{"compound": "the second transition state in the aqueous cleavage of the Si-As bond of SiF3-AsH2 (a cluster model of arsenic-doped silicon) by HF", "system": "3 further explicit waters, etchant at 1 mol/L, associative path; at this point: Si-O forms", "method": "B3LYP-D4/C-PCM", "Si-As distance (bond to the leaving group) [Å]": 2.410, "magnitude of the imaginary frequency [cm-1]": 65, "Si-O distance (forming bond) [Å]": 2.726, "angle between the forming bond and the bond to the leaving group [degrees]": 79}